PET-OMAD-S (machine-learned potential) gives YSc₂InN₄ (space group I4/mmm) a shear modulus (Hill average) of 116.7 GPa, a Young's modulus (Hill average) of 288.5 GPa, an elastic constant C11 of 333.1 GPa, an elastic constant C12 of 91.02 GPa, an elastic constant C13 of 114.9 GPa and an elastic constant C33 of 337.8 GPa.

rev-vdW-DF2 predicts that SnMo₂CGe₂ (space group P3m1) has a density of states within about 0.2 eV of the Fermi level of 0.773 states/eV per atom.

GGA-PBE predicts that HfTi₄Cr₂N₇ (space group R3m) has a net moment of 0.3 μB per atom.

PW91 predicts that Ba₂TiNbSe₆ (space group P3̄m1) has a density of states at the Fermi level of 0.134 states/eV per atom.

GGA-PBE gives RhCo₄ (space group I4/mmm) (remark: doubtful: it includes the strain energy of another functional's geometry) an energy of formation of 0.1 eV per atom.

BLYP gives hexagonal tungsten monocarbide (space group P6̄m2) a resistivity times mean free path, ρλ (in the basal plane) of 23.77 10⁻¹⁶ Ω m² and a resistivity times mean free path, ρλ (along c) of 29.81 10⁻¹⁶ Ω m².

MACE-MPA-0 (machine-learned potential) gives ordered Mg₀.₂₅Zn₀.₇₅O (space group P3m1) a volume of 12 Å³ per atom.

GGA-PBE predicts that BaNi₂GeSn (space group I4mm) has a volume of 22 Å³ per atom.